{"formula": "ZnSiN2", "sg": "R3m", "case": "-1% biaxial strain in the (0001) plane", "xc": "CHGNet 0.3.0 (machine-learned potential)", "strain energy [meV atom⁻¹]": 1.883, "direction-averaged in-plane stress σ_ip (positive for tension) [GPa]": -2.978}
{"formula": "ordered W₀.₅Mo₀.₅Se₂", "case": "freestanding sheet, under an in-plane biaxial strain of -2%", "xc": "PET-MAD-S 1.6 (machine-learned potential)", "strain energy [meV atom⁻¹]": 11.87, "mean in-plane 2D stress (positive = tensile) [N/m]": -2.989}
{"formula": "low quartz (silicon dioxide)", "case": "[11̄00] axis strained uniaxially by +3%", "xc": "GGA-PBEsol", "strain energy [meV atom⁻¹]": 1.917, "stress along the uniaxial loading direction (positive for tension) [GPa]": 1.911}
{"formula": "cubic indium(III) arsenide", "sg": "No. 216", "case": "under biaxial strain of -3% in the (001) plane", "xc": "SevenNet-l3i5+D3(BJ) (machine-learned potential)", "strain energy [meV atom⁻¹]": 10.87, "direction-averaged in-plane stress σ_ip (positive for tension) [GPa]": -2.088}
{"formula": "ordered Si₀.₅Ge₀.₂₅Sn₀.₂₅", "sg": "No. 6", "case": "under biaxial strain of +4.5% in the (010) plane", "xc": "GGA-PBE", "strain energy [meV atom⁻¹]": 38.98, "direction-averaged in-plane stress σ_ip (positive for tension) [GPa]": 5.141}
{"formula": "Hf3NbO8", "sg": "P-4m2", "case": "+2% biaxial strain in the (001) plane, other dimensions held", "xc": "PET-OMat-S (machine-learned potential)", "strain energy [meV atom⁻¹]": 15.31, "direction-averaged in-plane stress σ_ip (positive for tension) [GPa]": 10.57}
{"formula": "SnGe", "sg": "P63mc", "case": "+2.4% biaxial strain in the (11-20) plane, other dimensions held", "xc": "PET-OMAD-S (machine-learned potential)", "strain energy [meV atom⁻¹]": 11.00, "direction-averaged in-plane stress σ_ip (positive for tension) [GPa]": 2.483}
{"formula": "Si8C7Ge", "sg": "Pm", "case": "+1.5% uniaxial strain along [010], other dimensions held", "xc": "PET-OMAD-S (machine-learned potential)", "strain energy [meV atom⁻¹]": 2.899, "stress along the uniaxial loading direction (positive for tension) [GPa]": 5.365}
{"formula": "niobia", "sg": "No. 55", "case": "under biaxial strain of +1.5% in the (001) plane", "xc": "GGA-PBE", "strain energy [meV atom⁻¹]": 1.713, "direction-averaged in-plane stress σ_ip (positive for tension) [GPa]": 1.078}
{"formula": "rhombohedral aluminium carbide", "case": "[0001] axis strained uniaxially by +3%", "xc": "GGA-PBEsol", "strain energy [meV atom⁻¹]": 10.76, "stress along the uniaxial loading direction (positive for tension) [GPa]": 9.757}
{"formula": "Ga3AlSb4", "sg": "R3m", "case": "-2% uniaxial strain along [0001]", "xc": "PET-OMat-S (machine-learned potential)", "strain energy [meV atom⁻¹]": 3.367, "stress along the uniaxial loading direction (positive for tension) [GPa]": -1.783}
{"formula": "CuGaW2O8", "sg": "P2", "case": "-3.6% uniaxial strain along [001], other dimensions held", "xc": "r2SCAN+D3(BJ)", "strain energy [meV atom⁻¹]": 14.89, "stress along the uniaxial loading direction (positive for tension) [GPa]": -12.87}